Relaxed structures from a DFT study of a free-standing (100) film of 6 cation layers cut from polar orthorhombic (Pca21) Hf0.5Zr0.5O2; polar axis c, Hf and Zr in alternate planes, at +3% biaxial strain, bare

They can include metastable forms, forms that only their symmetry keeps from distorting, and reference structures, such as a clean host or a free molecule. Many lattices were held, and may come from another functional. Learned potentials proposed many of the starting structures, and made any amorphous part.

A film (6 Hf, 24 O and 6 Zr atoms), relaxed in r2SCAN+rVV10:
36
Lattice="5.1898 0 0 0 5.2133 0 0 0 29.1" pbc="T T F"
O 3.244 1.752 6.996
O 0.588 4.427 7.115
Zr 1.974 3.012 7.836
Hf 4.538 0.471 7.98
O 3.048 4.494 8.736
O 0.508 1.96 8.751
O 2.863 2.114 9.659
O 0.086 4.972 9.844
Zr 3.814 3.685 10.585
Hf 1.297 1.18 10.683
O 0.231 2.729 11.414
O 2.656 5.031 11.642
O 2.664 2.431 12.155
O 0.171 0.201 12.42
Zr 1.299 3.727 13.087
Hf 3.788 1.121 13.343
O 4.821 2.866 13.958
O 2.423 5.052 14.325
O 2.374 2.431 14.687
O 4.878 0.282 15.036
Zr 3.792 3.719 15.661
Hf 1.325 1.114 15.95
O 0.289 2.873 16.527
O 2.664 5.032 16.942
O 2.766 2.407 17.216
O 0.158 0.23 17.653
Zr 1.365 3.74 18.166
Hf 3.79 1.179 18.626
O 5.171 2.62 19.175
O 2.119 0.08 19.525
O 2.579 2.687 19.733
O 4.523 0.429 20.483
Hf 1.048 1.641 20.767
Zr 2.875 4.336 21.2
O 1.225 3.295 21.809
O 2.124 0.618 22.104

A film (6 Hf, 24 O and 6 Zr atoms), relaxed in r2SCAN+rVV10:
36
Lattice="5.1898 0 0 0 5.2133 0 0 0 29.2" pbc="T T F"
O 2.58 2.1 7.042
O 5.155 4.719 7.009
Hf 3.916 0.754 7.884
Zr 1.313 3.371 7.867
O 5.01 2.252 8.704
O 2.425 4.871 8.693
O 4.72 5.184 9.726
O 2.093 2.597 9.766
Hf 0.586 1.46 10.593
Zr 3.202 4.067 10.612
O 2.077 0.32 11.489
O 4.664 2.886 11.476
O 4.858 0.52 12.348
O 2.289 3.116 12.413
Hf 3.73 1.997 13.294
Zr 1.143 4.645 13.261
O 5.093 3.237 14.106
O 2.622 0.468 14.251
O 0.135 0.466 14.973
O 2.758 2.883 15.061
Zr 4.188 4.208 15.856
Hf 1.622 1.491 15.992
O 0.217 2.834 16.723
O 2.677 5.207 16.917
O 0.002 0.024 17.625
O 2.544 2.408 17.743
Zr 1.136 3.758 18.504
Hf 3.711 1.043 18.634
O 5.17 2.312 19.352
O 2.679 4.744 19.508
O 0.316 4.589 20.418
O 2.963 1.835 20.506
Hf 1.831 0.384 21.311
Zr 4.415 3.052 21.264
O 0.504 1.789 22.086
O 3.062 4.34 22.191

A film (6 Hf, 24 O and 6 Zr atoms), relaxed in r2SCAN+rVV10:
36
Lattice="5.1898 0 0 0 5.2133 0 0 0 29.1" pbc="T T F"
O 0.662 0.009 6.977
O 3.256 2.625 7.055
Hf 4.624 1.273 7.85
Zr 1.98 3.88 7.878
O 3.101 0.194 8.684
O 0.505 2.762 8.681
O 0.214 0.51 9.665
O 2.739 3.105 9.834
Zr 3.855 4.707 10.55
Hf 1.245 2.002 10.674
O 5.186 3.413 11.33
O 2.366 0.43 11.65
O 4.918 0.692 12.173
O 2.186 2.842 12.492
Zr 0.886 4.403 13.063
Hf 3.457 1.545 13.397
O 4.727 3.113 13.888
O 2.393 5.186 14.34
O 5.026 0.322 14.764
O 2.646 2.364 15.193
Zr 3.92 3.971 15.678
Hf 1.327 1.072 16.048
O 0.086 2.686 16.5
O 2.429 4.746 16.968
O 4.985 5.102 17.404
O 2.133 1.91 17.843
Zr 0.866 3.5 18.33
Hf 3.474 0.635 18.659
O 4.702 2.23 19.148
O 2.33 4.375 19.541
O 4.996 4.604 20.138
O 2.624 1.541 20.465
Zr 3.902 2.998 21.052
Hf 1.352 0.241 21.21
O 0.07 1.767 21.852
O 2.578 4.192 22.123
